Q: What does DFT (LDA) give for cubic RbPbBr3 (space group Pm-3m)?
A: The ΔEf is -1.48 eV per atom.